DFT results

compound & symmetry & system & theory & remark & result \\
\hline
bare Cu(111) & - & Si atom (in ClH2Si; bonded to 2 H and Cl, and to 3 Cu of the surface) of the adsorbed product of the step SiH2Cl2 → SiH2Cl* + Cl*, coverage 1.14 per nm² & RPBE ΔSCF on r²SCAN+rVV10 geometries & its lab check passed, but had no case like this; the product may have lower forms & core-level Si 2p3/2 binding energy (from the Fermi level, calibrated to one measured line) 100.27 eV \\
Ru_3 cluster on the clean ZrN(100) surface & - & most stable isomer lying flat on the surface & r²SCAN+rVV10 & - & shortest Ru-Ru distance within the cluster 2.73 Å; shortest distance to a surface N atom 1.94 Å; net Bader charge on the cluster -1.72 e; net Hirshfeld spin moment on the cluster 0.0 μB; adhesion energy against the free cluster frozen in this shape (positive if bound) 11.71 eV \\
gallium(III) nitride & - & V(N)-O(N) pair, global-minimum configuration found for each charge state & r²SCAN & not checked against measurements & relaxation volume (charge +1, Fermi level at the valence band top) -0.8 Å³; relaxation volume (charge +1, Fermi level at the conduction band bottom) 4.9 Å³; slope of the formation energy with tensile biaxial strain in the (001) plane (charge +1, Fermi level at the valence band top) 9 meV/%; slope of the formation energy with tensile strain under uniaxial stress along [100] (charge +1, Fermi level at the valence band top, minimum over orientations) -13 meV/%; slope of the formation energy with tensile strain under uniaxial stress along [100] (charge +1, Fermi level at the valence band top, maximum over orientations) 36 meV/% \\
F2 on the fully Si–H terminated Si(111) surface & - & coverage 0.87 per nm², reacted: split into 2 × F (on Si), 1 F-F bond opened & rev-vdW-DF2//r²SCAN+rVV10 & not checked against measurements & reactive adsorption energy from the gas (negative if exothermic) -6.92 eV \\
gaseous GeOI2⁻ & - & doublet, anion of: diiodooxogermanium & ωB97X-D3(BJ) & - & harmonic wavenumber (mode 1 of 6 in ascending order) 55 cm-1; harmonic wavenumber (mode 2 of 6 in ascending order) 139 cm-1; harmonic wavenumber (mode 3 of 6 in ascending order) 141 cm-1; harmonic wavenumber (mode 4 of 6 in ascending order) 203 cm-1; harmonic wavenumber (mode 5 of 6 in ascending order) 226 cm-1; harmonic wavenumber (mode 6 of 6 in ascending order) 893 cm-1 \\
AlH(CH3) on the Al-precovered (16.4 atoms nm⁻²), Al/Sc-terminated Al3Sc(111) surface & - & slab area 1.16 × 10⁻¹⁴ cm² per cell & rev-vdW-DF2 & this method missed its lab check on clean surfaces; the surface itself rearranges; an adsorbed state may be short-lived & formation energy (against Al(s) and CH4(g)) 0.20 eV; change in adsorption energy from the clean surface (positive if weaker) 0.52 eV \\
amorphous HfO2 with 6.7 OH per nm² & - & dimethylbis(methylcyclopentadienyl)hafnium adsorbed on a full inhibitor layer of acetic acid (bound by AcOH + OH* → C2H3O2* + H2O; 6.7 per nm²), less one molecule per cell,, 1.19 nm² cell & transition-state theory on rev-vdW-DF2//r²SCAN+rVV10 & not checked against measurements; one patch of a glass that a learned potential made; with estimated vibrations & Arrhenius activation energy of molecular desorption (250 °C) 0.58 eV; log10 of the rate constant of molecular desorption in s⁻¹ (150 °C) 11.4; log10 of the rate constant of molecular desorption in s⁻¹ (250 °C) 12.8 \\
4H-silicon carbide & P63mc & In(C) center, hexagonal C position in the 4H lattice, charge q = +2, 3 unpaired e⁻, free-carrier scattering omitted, directional avg. & HSE06 (partly with r²SCAN force constants) + T-matrix and Boltzmann transport & the same calculation in r2SCAN missed its lab check on dopants that give free carriers; the defect's scattering is probably a little low; leaves out scattering by the defect's spin or reorientation; rough, as it's largely extrapolated to long waves; from a small supercell, whose images affect the defect strongly & lattice thermal conductivity at 300 K (1e21 defects/cm³) 42.3 W/(m K) \\
monoclinic ZrO2 & P21/c & C migration by the interstitial mechanism, path: the lowest for long-range travel within one plane, charge -2 & r²SCAN & not checked against measurements & migration barrier 1.96 eV; slope of the migration barrier with tensile biaxial strain in the (001) plane -134 meV/%; slope of the migration barrier with tensile strain under uniaxial stress along [100] -49 meV/% \\
α-cristobalite SiO2(101) with 4.9 single silanols per nm² & - & etch step (*O)SiF3 + CH3F(g) → *OCH3 + SiF4(g) (CH3F breaking the last Si-O back bond; once the site has reacted with 2 HF), 1.63 nm² cell & rev-vdW-DF2//r²SCAN+rVV10 & not checked against measurements & adsorption energy before reaction (negative if bound) -0.34 eV; reaction energy (from the separated reactants to the separated products) -0.25 eV; reaction energy (from the separated reactants to the adsorbed products, before desorption) -0.26 eV; desorption energy of the gaseous product 0.01 eV \\
amorphous InGaZnO4 & - & O atom (bonded to 1 In, 1 Ga and 3 Zn; 2.63 Å from the defect) at interstitial H (charge -1; as H on metal; nearest metals Zn at 1.7 Å, Zn at 1.8 Å, In at 2.2 Å, Zn at 2.5 Å and In at 3.2 Å) & HSE06 on r²SCAN geometries & such values missed their lab check; a learned potential made the glass; usually not the lowest form at this charge & quadrupole coupling C_Q of ¹⁷O -2.51 MHz \\
TaBr4(ads) → TaBr3(ads) + Br(ads) on Al-terminated Al3Ta(110) & - & - & harmonic transition-state theory on r²SCAN+rVV10//rev-vdW-DF2 & the same calculation in rev-vdW-DF2 missed its lab check on barriers & log10 of the forward rate constant in s⁻¹ (200 °C) 8.8; log10 of the forward rate constant in s⁻¹ (300 °C) 9.5; log10 of the forward rate constant in s⁻¹ (400 °C) 10.0; log10 of the backward rate constant in s⁻¹ (300 °C, per site at unit coverages) 8.7 \\
amorphous oxide of In and Ga in the atomic ratio 3:1 & - & mean spectrum of 32 random O atoms, without defects, with a broadening of 1 eV, energy calibration based on the measured peak position of ZnO & r²SCAN with half a core hole & such values missed their lab check; a learned potential made the glass & onset of the O K-edge absorption (where the cross-section reaches 0.25 Mb) 531.68 eV; centroid of the O K-edge absorption (over 528 to 548 eV) 538.56 eV; peak energy of the O K-edge absorption (1st of 2 peaks) 533.8 eV; peak energy of the O K-edge absorption (2nd of 2 peaks) 538.2 eV \\
CH2OH* → CHOH* + H* on Rh(111) & - & - & rev-vdW-DF2 & - & C-H distance in the transition state (breaking bond) 1.53 Å; magnitude of the transition state's imaginary frequency (rigid slab) 771 cm-1; net Bader charge on the adsorbate in the transition state -0.14 e; zero-point correction to the forward barrier -0.15 eV \\
gas-phase dissociation In(iPr)2 → In(iPr) + iPr & - & - & B2GP-PLYP-D3(BJ)//ωB97X-D3(BJ) & not checked against measurements & bond dissociation energy at 0 K 0.71 eV \\
α-aluminium oxide & - & O(i)-Ge(Al) pair, charge -3, atom: Ge with 7 O at 1.98 to 2.54 Å, part of the defect & r²SCAN & - & Bader charge of Ge (ground state) 1.35 e \\